Simulation summary

## hexagonal LaCu$_{2}$In$_{3}$ [P6/mmm]
MACE-MPA-0 (machine-learned potential) results
bulk modulus: 70 GPa

## cubic MgTiAuLi [F$\bar{4}$3m]
rVV10 results
elastic constant C44: 73.16 GPa
Poisson's ratio (Hill average): 0.260
longitudinal speed of sound in a polycrystal: 4.647 km/s
transverse speed of sound in a polycrystal: 2.647 km/s
elastic Debye temperature: 342.5 K